Q: What does DFT-HSE06 give for a B antisite on the N site adjacent to a N antisite on the B site in h-BN (at the measured lattice, charge -1, spin 1/2, about C1 symmetry, nucleus: B with 3 N at 1.46 to 1.49 Å, 4.88 Å from the atom with the most spin) (remark: this charge is never the stable one; in a test radical the isotropic part was over 25% off the all-electron value)?
A: The smallest-magnitude ¹¹B A-tensor principal component is 0.78 MHz, the intermediate-magnitude principal value of the ¹¹B hyperfine tensor is 1.48 MHz, the ¹¹B hyperfine tensor eigenvalue of largest magnitude is 7.53 MHz and the core polarisation term of the ¹¹B isotropic HFCC is -3.46 MHz.

Q: What does DFT-r2SCAN give for an O atom (neighbours Zn at 2.01 Å (which has 5 O), In at 2.15 Å (6 O), In at 2.22 Å (4 O), In at 2.28 Å (6 O); 3.53 Å from the defect) at an O vacancy holding one H (charge 0; as H on metal; the missing O was bonded to 1 In, 1 Ga and 1 Zn; nearest metals Ga at 1.9 Å, Zn at 2.0 Å, In at 2.1 Å, In at 3.2 Å and In at 3.2 Å) in amorphous indium gallium zinc oxide with an atomic ratio of In:Ga:Zn = 2:3:1 (remark: a learned potential made the glass; it may ionize in a larger cell; this form is never the stable one in HSE06)?
A: The atomic s spin population ρs in the PAW sphere is 0.012 electrons and the p-projected spin density integrated over the atomic PAW sphere is 0.053 electrons.

Task: estimate the r2SCAN with semicore states result for an O atom (bonded to 2 Ga and 1 Zn at 1.81 to 2.01 Å) in amorphous In-Ga-Zn oxide (In:Ga:Zn = 1:4:1) (defect-free, quenched sample 3) (remark: such values missed their lab check; a learned potential made the glass).
Answer: nuclear quadrupole coupling constant C_Q of ¹⁷O 5.11 MHz

Q: What does DFT-r2SCAN give for an In atom (bonded to 5 O; to 6 O without the defect; 3.88 Å from the defect) at interstitial H (charge +1; as a hydroxyl; nearest metals Zn at 2.5 Å, Zn at 2.5 Å, Zn at 2.7 Å, Zn at 2.7 Å and In at 2.8 Å) in amorphous In-Zn oxide (In:Zn = 1:2) (remark: such values missed their lab check, which had only other elements; a learned potential made the glass)?
A: The ¹¹⁵In quadrupolar coupling constant C_Q is 218 MHz and the η (EFG) is 0.27.

Task: estimate the DFT-PBEsol result for GB diffusion of O in the Σ5 (310)[001] symmetric tilt GB of fcc Ag (remark: the same calculation in r2SCAN missed its lab check).
Answer: interstitial O Em ∥ [001] 0.36 eV and interstitial O Em ∥ [1-30] 0.72 eV

Q: What does RPBE at r2SCAN's lattice give for La at the Hf position adjacent to H in an interstitial position in polar orthorhombic HfO2 (Pca2_1) (charge 0, C1 symmetry, local vibrational mode: the highest of 2, mainly a stretch of O-H)?
A: The mode frequency (harmonic) is 3492 cm⁻¹.

Q: What does PBEsol on rescaled r2SCAN geometries give for the Ge-O pair (Ge on Cu's site and interstitial O) in Cu (Fm-3m) (108-site supercell) (remark: not checked against measurements)?
A: The Eb of the most stable configuration found (Eb > 0 for attraction) is -0.002 eV.

Q: What does DFT-HSE06 give for Ta at the Hf position adjacent to Y at the Zr position in HfZrO4 (Pc) (polar orthorhombic phase, Hf and Zr in alternate (001) planes, charge +1, spin 1/2, about C1 symmetry, nucleus: Hf with 7 O at 2.05 to 2.21 Å, 2.16 Å from the atom with the most spin) (remark: a lower, rearranged state exists; the isotropic part lacks core polarization)?
A: The ¹⁷⁷Hf principal hyperfine coupling constant (smallest in magnitude) is -19.2 MHz, the ¹⁷⁷Hf HFC principal value Aii (second largest in magnitude) is -20.6 MHz and the ¹⁷⁷Hf principal hyperfine coupling constant (largest in magnitude) is -21.9 MHz.